First-principles data

Q: What does binary-encounter-Bethe (BEB) theory on Hartree-Fock orbitals with an ωB97M-V threshold give for gaseous RuCpMe(CO) (name: carbonyl(cyclopentadienyl)(methyl)ruthenium) (remark: not checked against measurements; Hartree-Fock's electronic state may differ from DFT's)?
A: The electron-impact TICS at 8 eV is 0.0821 Å², the electron-impact TICS at 10 eV is 0.606 Å², the electron-impact TICS at 12 eV is 1.67 Å², the electron-impact TICS at 15 eV is 3.61 Å², the electron-impact TICS at 20 eV is 7.82 Å² and the electron-impact TICS at 30 eV is 14.4 Å².

Task: estimate the HISS result for a peroxo species hosting self-trapped holes (charge state +2) in amorphous In-Ga-Zn-O (cation composition 3:1:1) (on atoms within a few Å of an O site at the VBM, initially bonded to Zn (1.88 Å), Zn (1.97 Å) and In (2.09 Å)) (remark: a learned potential made the glass; not checked against measurements, and a related check on crystals missed; one site in one model).
Answer: (0/2+) level's depth below the conduction band minimum 2.16 eV and (0/2+) level relative to the valence band maximum 1.06 eV

Q: What does r2SCAN on r2SCAN+rVV10 geometries give for one Ar atom in hydrogenated amorphous silicon-carbon alloy (a-SiC:H) with 42 at.% H (model composition Si₄₀C₄₄H₆₀) (min.-energy site, 1 cell, d(center–nearest atom) = 2.85 Å in pristine glass, min. contact d(Ar···H) = 2.86 Å) (remark: not checked against measurements; the glass is a bond-switching model)?
A: The dissolution energy (referenced to the free gas, negative if favorable) is -0.08 eV.

Task: estimate the rev-vdW-DF2 result for the reaction RuCl* → Ru* + Cl* on Ru/Si-terminated CsCl-type RuSi(110) (remark: this method missed its lab check).
Answer: E_TS − E_IS, with the adsorbed reactant as initial state 0.86 eV